Computed values

Calculations on triclinic LiLa3Y3Al3Se14 [P1] with Meep, on r²SCAN+rVV10 with the gap of HSE06 yield an efficiency of a flat lens's zone at 532 nm of 75 %. Calculations on CoAl(BO3)2 [R-3] with r²SCAN+U+rVV10 yield a calculated least direct gap of 2.91 eV.